Computed values

crystal & symmetry & theory & density of states at the Fermi level [per eV per atom] \\
\hline
Sc$_2$SnO & Pnma, #62 & r2SCAN meta-GGA & 0.42 \\